First-principles data

Si3S4 (C2) / r2SCAN+rVV10 / magnetic moment per atom: 0.00 Bohr magnetons per atom
nickel iron chromium sulfide NiFeCrS4 (Imma) / r²SCAN / mean atomic volume: 17.0 A^3/atom
rhodium technetium oxide Rh4TcO8 (R-3m) / r²SCAN (remark: the magnetic order is undecided) / maximum local magnetic moment: 1.92 μ_B / magnetisation μ_0M: 0.34 T / modulus of the electron spin polarization P(E_F): 44 % / energy gain of the FM state over the most stable alternative spin configuration: 0.0 meV per magnetic atom
SrBiCdFeO6 (Pc) / DFT (r2SCAN) / energy gap E_g of the r²SCAN calculation used as input to G₀W₀: 0.64 eV
Rb2VI4Cl2 (C2/m) / r2SCAN+U+rVV10 (remark: not an altermagnet) / degree of spin polarisation of a current flowing in the best direction: 0.00 % / maximal altermagnetic spin-splitting energy: 0.00 eV / average altermagnetic spin splitting: 0.000 eV
intermetallic Mn2Be (I4/mcm) / PBEsol / D_calc: 7.15 g/cc / decomposition energy (negative if stable): 77 meV per atom / N(E_F): 0.95 per eV per atom
cobalt titanium telluride CoTi2Te5 (P3m1) / r2SCAN+rVV10 / mean atomic volume: 25.8 A^3/atom
ordered Mg0.5Zn2.5Ir (P4/mmm) / r²SCAN / G: 57.4 GPa / E: 153 GPa